First-principles data

Q: What does DFT-r2SCAN give for Se_O in m-zirconia (on the O site with 3 Zr neighbours at a mean 2.09 Å, net spin 1 μB at charge +3 and 0 μB at charge +2) (remark: it has rearranged away from the named sites; one charge is never the lowest (negative U); such barriers missed their lab check, and real ones can be far lower)?
A: The classical capture barrier from the configuration-coordinate curves (electron capture at charge +3) is 1.73 eV and the Marcus capture barrier (electron capture at charge +3) is 1.89 eV.